When the (110) face of Co1 Pt4 (space group No. 87) (thickness t = 8.6 Å) is calculated with DFT (PBEsol), the surface energy is 2.54 J/m2.
We ran MACE-MPA-0 (machine-learned potential) on B1 In2 P3 (space group No. 119) and found that its elastic constant C44 is 30.84 GPa, its Poisson's ratio (Hill average) is 0.344, its Vickers hardness (empirical estimate) is 3.837 GPa, its longitudinal speed of sound in a polycrystal is 4.923 km/s, its transverse speed of sound in a polycrystal is 2.401 km/s and its elastic Debye temperature is 291.4 K.
When a two-dimensional crystal of Br1 Co1 Se1 (space group No. 12) (1L) is calculated with rVV10, the ionization energy is 5.58 eV.
We ran HSE06 hybrid DFT on a neutral Sc-on-Al antisite (ScAl) in ordered Sc0.4Ga0.2Al0.4N (space group No. 166) (40-site supercell) and found that its computed widest gap near the Fermi level is 2.262 eV and its computed gap between filled and empty levels is 2.262 eV.
When Ag1 Cu3 S8 Si2 Zn2 (space group No. 5) is calculated with r2SCAN meta-GGA, the mean electron mass is 0.24 m_e.
We ran DFT (PBEsol) on Pt substituting for Ni (site 2 of 5) in Rh3CoNi12 (space group P4/mmm) (8.33% Pt) and found that its density of states within about 0.4 eV of the Fermi level is 1.552 states/eV per atom, its spin polarisation near the Fermi level is -39.40 %, its net spin moment of the cell is 10.91 μB and its largest spin moment on one atom is 1.834 μB.
When O12 Ti6 W1 (space group No. 148) is calculated with r2SCAN meta-GGA, the largest spin moment on one atom is 1.156 μB.
We ran DFT (PBEsol) on Sr2GeO4 (space group Fddd) and found that its computed band gap is 3.49 eV.
When the (100) face of Ga2 Ge1 Mg1 O6 (space group No. 15) (thickness t = 8.3 Å) is calculated with HSEsol, the electron affinity is 4.24 eV.
When a neutral missing Al atom (VAl) (next to 1 As and 3 P) in ordered Ga0.25Al0.75P0.5As0.5 (space group No. 156) (32-site supercell) is calculated with r²SCAN+D4 (remark: doubtful: the moment doesn't fit the electron count, so bands are partly filled on this k-mesh), the net spin moment of the cell is 1.556 μB and the largest spin moment on one atom is 0.294 μB.
We ran DFT-LDA on Ag2 Ga2 I1 Mg2 Se5 (space group No. 1) (close dopant pair) (remark: doubtful: it includes the strain energy of another functional's geometry) and found that its interaction energy of the pair (negative for attraction) is -0.322 eV.
When a sheet of Zr3TaSe8 (space group C2/m) (2 layers) is calculated with r²SCAN+D3(BJ), the mean distance to the nearest neighbour is 2.643 Å, the height between the outermost atoms is 9.441 Å and the mean spacing of the layers is 6.210 Å.
When a Zr-for-Hf substitution (ZrHf) (14-fold site) in Al2 Cu3 Hf2 Ni1 (space group No. 156) (on 1 of 8 sublattice sites) is calculated with PET-MAD-S 1.6 (machine-learned potential), the substitution energy is -0.09 eV.
When Zr10Ga3Bi3 (space group P-62m) is calculated with r²SCAN+SOC, the density of states within about 0.4 eV of the Fermi level is 0.591 states/eV per atom.
When the (100) face of Cu1 Ga1 Pd1 (space group No. 107) (thickness t = 6.2 Å) is calculated with BEEF-vdW, the work function is 4.58 eV.
When Ag2 Bi1 Cs4 P1 (space group No. 38) is calculated with HSE06 hybrid DFT, the computed widest gap near the Fermi level is 1.533 eV and the computed gap between filled and empty levels is 1.533 eV.
We ran DFT-LDA on the (010) face of Co1 P1 S1 (space group No. 14) (thickness t = 8.0 Å) and found that its work function is 5.00 eV.
When Co3 Fe5 Pd2 (space group No. 123) is calculated with r2SCAN meta-GGA, the volume is 12.4 Å³/atom.
We ran DFT (PBEsol) on the (10-10) face of Al3 Co2 Pt1 Zr3 (space group No. 189) (thickness t = 12.0 Å) and found that its work function is 3.85 eV.
We ran DFT (PBEsol) on a neutral missing Fe atom (VFe) in Al3 Fe1 Rh2 (space group No. 123) (vs. pure elements, 24 atoms/cell) and found that its defect formation energy is 1.06 eV.
We ran DFT (PBEsol) on Co2 Se3 (space group No. 167) and found that its energy of formation is -0.35 eV/atom.
When CrMn2Si (space group P4/mmm) is calculated with DFT (PBEsol), the computed band gap is 0.00 eV.
When a thin (10-10)-oriented layer of Ni2 Rh1 Sc3 Sn3 (approximately 13 Å thick, indexed in the ordered unit cell, with Hf on the outermost Sc sites) is calculated with HSE06 hybrid DFT, the computed band gap is 0.00 eV.
When Ti2Co3NiSi4 (space group C222) is calculated with PET-OMat-S (machine-learned potential), the volume is 12.9 Å³/atom.